1. ferroelectric orthorhombic HfO2, (Ta_Hf + Mg_Hf) complex, charge -2, spin 1/2, about C1 symmetry, nucleus: Hf with 7 O at 2.04 to 2.23 Å, 3.45 Å from the atom with the most spin: HSE06 (remark: hardly checked against measurements for such a metal; the electron may be partly the host's own; the isotropic part lacks core polarization) principal ¹⁷⁷Hf hyperfine value (smallest in size) 20.4 MHz, principal ¹⁷⁷Hf hyperfine value (middle in size) 21.6 MHz, principal ¹⁷⁷Hf hyperfine value (largest in size) 21.9 MHz